Simulation summary

| Formula | Symmetry | Case | Theory | Remark | Result |
|---|---|---|---|---|---|
| ZrN | Fm-3m | Ag migration by the vacancy mechanism, on N's site, paired with a vacancy of N | optB86b-vdW on r2SCAN geometries | not checked against measurements | solute-vacancy binding energy (positive if they attract) 0.03 eV |
| gas-phase reaction Al2(N(CH3)2)6 → 2 Al(N(CH3)2)3 | - | - | r2SCAN+rVV10//PBE0-D3(BJ) | not checked against measurements | dissociation enthalpy at 298 K 196.7 kJ/mol |
| amorphous In-Ga-Zn oxide (In:Ga:Zn = 1:4:1) | - | O atom (bonded to 1 In, 2 Ga and 1 Zn; 3.49 Å from the defect) at interstitial H (charge +1; as a hydroxyl; nearest metals Ga at 2.5 Å, In at 2.7 Å, Ga at 2.8 Å, In at 3.1 Å and Ga at 3.2 Å) | HSE06 on r2SCAN geometries | such values missed their lab check; a learned potential made the glass | quadrupole coupling C_Q of ¹⁷O -3.48 MHz |
| cubic nickel disilicide | Fm-3m, cubic | B_i | PBEsol | not checked against measurements; the real crystal may never be dilute in its defects | formation energy relative to that of B's most stable site (extreme Ni-rich limit, where a native defect costs no energy) 2.01 eV; formation energy relative to that of B's most stable site (extreme Si-rich limit, where a native defect costs no energy) 2.60 eV; formation energy relative to that of B's most stable site (chemical potentials midway between their two extremes) 1.89 eV |
| freestanding (111)-oriented ZrO2 thin film 5 cation layers thick, cut from the ferroelectric orthorhombic Pca2_1 phase | - | polar axis [001], adsorbed species: OH⁻ (positive face) and H⁺ (negative face), 2 each per 46 Å² | r2SCAN+rVV10 | not checked against measurements | mean bond length in cation layer 1 (counted from the polarization's positive face) 2.129 Å; mean bond length in cation layer 2 (counted from the polarization's positive face) 2.155 Å; mean bond length in cation layer 3 (counted from the polarization's positive face) 2.157 Å; mean bond length in cation layer 4 (counted from the polarization's positive face) 2.154 Å; mean bond length in cation layer 5 (counted from the polarization's positive face) 2.129 Å |
| gas-phase reaction AlH2(CH3) → AlH + CH4 | - | - | r2SCAN-D4//PBE0-D3(BJ) | the same calculation in ωB97M-V missed its lab check on main-group barriers | activation enthalpy at 298 K (one step) 286.0 kJ/mol |
| aqueous half-reaction [MoO2Cl2(H2O)2] + e⁻ ⇌ [MoOCl2(OH)2(H2O)]⁻ | - | - | ωB97M-V/SMD//B3LYP-D4 with 12 explicit outer waters | the method's mean absolute error on like measurements is 0.19 V | standard reduction potential vs SHE 0.44 V |
| wurtzite CdS | P63mc | interstitial Co | DD-RSH-CAM | a lower state may be missing; this method missed its lab check on levels | zero phonon line (hole capture at charge +1) 2.29 eV; relaxation energy (hole capture at charge +1) 0.63 eV; emission peak if radiative (hole capture at charge +1) 1.67 eV; emission width at 300 K (hole capture at charge +1) 0.44 eV |